{"compound": "AuSrZn", "space_group": "Pnma", "method": "PET-OMat-S (machine-learned potential)", "heat of formation [eV per atom]": -0.61}